Calculated properties

When (11-23)[1-100] symmetric tilt grain boundary in hcp Hf is calculated with r2SCAN (remark: not checked against measurements), the bulk W_sep on the GB planes is 4.39 J/m².
When the Σ83 (119)[1-10] symmetric tilt grain boundary in rock-salt HfN is calculated with r2SCAN (remark: not checked against measurements), the bulk W_sep on the GB planes is 3.69 J/m².
When the Σ17 (530)[001] symmetric tilt grain boundary in β-Sn is calculated with r2SCAN (remark: not checked against measurements), the bulk W_sep on the GB planes is 1.04 J/m².
We ran r2SCAN on the Σ9 (771)/(-5-57)[1-10] asymmetric tilt grain boundary in diamond-cubic C (remark: not checked against measurements) and found that its bulk W_sep on the GB planes is 10.45 J/m².
We ran r2SCAN on the Σ9 (110)/(-7-78)[1-10] asymmetric tilt grain boundary in bcc Ta (remark: not checked against measurements) and found that its bulk W_sep on the GB planes is 5.54 J/m².
When the (10-15) twin boundary of WC-structured MoP is calculated with r2SCAN (remark: not checked against measurements), the bulk W_sep on the GB planes is 5.70 J/m².
We ran r2SCAN on the bcc Fe Σ11[1-10](332) symmetric tilt GB (remark: not checked against measurements) and found that its bulk W_sep on the GB planes is 5.26 J/m².
We ran r2SCAN on the (-221) twin grain boundary in monoclinic HfO2 (remark: not checked against measurements) and found that its bulk W_sep on the GB planes is 4.07 J/m².
When the (31-42) twin boundary in hcp Re is calculated with r2SCAN (remark: not checked against measurements), the bulk W_sep on the GB planes is 7.20 J/m².
When the Σ83 [1-10]/(119) STGB of an fcc gold bicrystal is calculated with r2SCAN (remark: not checked against measurements), the bulk W_sep on the GB planes is 2.11 J/m².